Simulation summary

Crystal & System & Method & Shortest Ge-Rh distance from the solute [Å] & Shortest Ge-Al distance from the solute [Å] & Bader charge of the Ge solute [e] & Voronoi volume of the Ge solute [Å³] \\
\hline
Ge→Rh substitution (Ge in place of Rh) at the Σ3 (112)[1-10] symmetric tilt GB in CsCl-structure RhAl & most favorable segregation site, 1 solute per 0.87 nm² & DFT (r2SCAN) & 2.48 & 2.67 & -0.85 & 14.5 \\